formula, space group, system, theory, result
Ca1 Mg5 P4, P-3m1, -, MS1, hole mass (harmonic mean over directions) 0.382 m_e
Ag1 Au1 Mg1 Ti1, F-43m, -, TM, formation energy -0.23 eV/atom
ScInAl2N4, P-4m2, at 2.5 GPa, HSE06 hybrid DFT, volume 12.4 Å³/atom
TiWP2, P-3m1, -, r2SCAN meta-GGA, resistivity at 300 K 40.0 μΩ cm
Al1 Ga1 Ir4 Si2 Sr4, I4mm, -, PET-MAD-S 1.6 (machine-learned potential), formation energy -0.72 eV/atom
Ag2 Al3 Cu1, Cmmm, -, HSE06 hybrid DFT, lowest optical phonon at the zone centre (negative if imaginary) 66.75 cm⁻¹
Au2CdSiTe4, I-42m, -, r2SCAN meta-GGA, shear modulus (Hill average) 16.14 GPa; Young's modulus (Hill average) 43.93 GPa; elastic constant C11 67.26 GPa; elastic constant C12 46.11 GPa; elastic constant C13 45.65 GPa; elastic constant C33 63.06 GPa
dicalcium silicate, Fddd, -, r2SCAN meta-GGA, static dielectric constant 8.4
Cd3Mg2STe4, R3m, -, HSE06 hybrid DFT, theoretical smallest direct gap 1.307 eV
Al2 N2 Nb1 Ti3, P3m1, -, HISS+SOC, density of states within about 0.2 eV of the Fermi level 0.322 states/eV per atom
Mg2 Pd3 Sc1, P4/mmm, +1.5% uniaxial strain along [110], sX-LDA, theoretical band gap 0.00 eV
Cu2 La1 O2 Sc1 Te2, P4mm, -, HSE06 hybrid DFT, theoretical band gap 1.08 eV